Computed values

Calculations on interstitial O in AlV3O9 (space group C2/c) (in the growth that favours it most) with r2SCAN with HSE06 band edges yield a defect formation energy at mid-gap of 2.32 eV. Calculations on a Sm dopant on a Mg site in chalcopyrite MgSnAs₂ (in the growth that favours it most) with r2SCAN+rVV10 with HSE06 band edges yield a defect formation energy at mid-gap of 1.70 eV. Calculations on Ag vacancy in AgAlGe2O6 (space group C2/c) (in equilibrium with the phases into which the crystal would decompose) with r2SCAN with HSE06 band edges (remark: further charges may be stable) yield a defect formation energy at mid-gap of 0.11 eV. Calculations on interstitial H in Sr₂Zr₃O₈ (space group C2/m) (in the growth that favours it most) with r2SCAN with HSE06 band edges yield a defect formation energy at mid-gap of 0.28 eV.